Crystal; Symmetry; Case; Functional; Remark; Work function [eV]; lab value
Zr5C2N3(100) slab; C2/m; t_film = 10.9 Å; r2SCAN meta-GGA; -; 2.38; -
WMo2Si6; C222; (001) surface, 19.9 Å film; DFT-LDA; -; 4.46; -
FeB4; Pnnm; (010) surface, 10.5 Å film; DFT (PBE); doubtful; 5.89; -
LiTa2S4; P-3m1; sheet, 2 layers; r2SCAN meta-GGA; -; 5.91; -
CaSi; -; (001)-oriented film, approximately 10 Å thick, with Ba on the outermost Ca sites; DFT (PBEsol); -; 2.19; -
RuPdSi4(11-20) slab; R-3m; t_film = 4.0 Å; AM05; -; 4.66; -
HfSSe; -; neutral Se vacancy in a sheet, 36-atom cell; DFT (PBEsol); doubtful; 4.91; -
IrPtGe2; Pmn21; (100) surface, 9.1 Å film; r2SCAN meta-GGA; -; 4.87; -
CsZrBr3(10-10) slab; P63/mmc; t_film = 6.9 Å; WC; -; 2.38; -
TiSnS4; C2/m; ultrathin sheet, thickness 1 layer; DFT (PBE); doubtful; 6.29; -
PbSn(100) slab; Pmma; t_film = 7.1 Å; DFT (PBEsol); -; 4.22; -
PdAuSn8; C222; (010) surface, 17.3 Å film; DFT-LDA; -; 4.12; -
LaYTe6; Amm2; ultrathin sheet, 2-layer slab; DFT-LDA; -; 5.11; -
CoNiCu(11-20) slab; P3m1; t_film = 6.2 Å; DFT (PBEsol); -; 4.57; -
RuNiAl2(110) slab; P4/mmm; t_film = 8.5 Å; DFT-LDA; -; 5.06; -
CoAg(11-20) slab; P-6m2; t_film = 8.0 Å; DFT (PBEsol); -; 4.29; -
InGaSe2; -; neutral gallium vacancy defect (Vac_{Ga}) in a sheet, supercell of 32 atoms; DFT (PBE); -; 5.67; -
In3GaBi4; I-42m; (001) surface, 4.9 Å film; optB88-vdW; -; 4.54; -
AgAl3; -; (010)-oriented film, ≈12-Å-thick layer, film plane {110} in the underlying cubic frame, outermost Ag exchanged for Cu; PW91; -; 4.15; -
MgZnO2; -; (110)-oriented film, ≈8-Å-thick layer, film plane {100} in the underlying cubic frame, outermost Zn exchanged for Hg; PBE+D3; -; 3.84; -
MnCoPdNi; Pmm2; (110) surface, 8.5 Å film; revPBE; -; 4.36; -
Ta2B(001) slab; Pbcn; t_film = 5.6 Å; DFT (PBEsol); -; 4.33; -
Pb2SeTe; R-3m; (11-20) surface, 6.7 Å film; DFT-LDA; -; 4.54; -
ZrS2; -; neutral S vacancy in a sheet, 36-atom cell; DFT (PBE); -; 5.19; -
E-phase TiNiSi(010) slab; -; t_film = 5.4 Å; DFT (PBEsol); -; 4.59; -
MnP-type NiSi; Pnma; (001) surface, 5.5 Å film; DFT (PBEsol); -; 4.36; NiSi (Pnma): work function 4.7 eV
WGeSi(001) slab; Cmcm; t_film = 9.3 Å; DFT (PBE); -; 4.40; -
TlGaSeTe; R3m; ultrathin sheet, 4-layer slab; PBE+D3; doubtful; 4.81; -
NiCuAl2; Cm; (010) surface, 8.7 Å film; r2SCAN meta-GGA; -; 4.41; -
α-Zr; P63/mmc; (0001) surface, 12.8 Å film; DFT (PBEsol); -; 4.31; Zr (P63/mmc): work function 3.93 eV (mean of literature values)
Fe4Ni(100) slab; C2/m; t_film = 11.5 Å; DFT (PBEsol); -; 4.25; -
ReMoW2S8; -; neutral S-on-W antisite in a sheet, 36-atom cell; r²SCAN+SOC; -; 4.44; -